Simulation summary

* ZrTa2WC4 in Cmmm: PET-OMat-S (machine-learned potential) average volume per atom 11.4 Å³ per atom
* NbSi$_{4}$Ti in F222, -0.75% biaxial strain in the (001) plane: DFT (PBEsol) lattice parameter a 4.741 Å, unit-cell parameter b 8.183 Å, length of lattice vector c 8.608 Å, theoretical density 5.034 g cm⁻³, average distance from each atom to its closest neighbor 2.535 Å, shortest Ti–neighbor distance in the first coordination shell 2.560 Å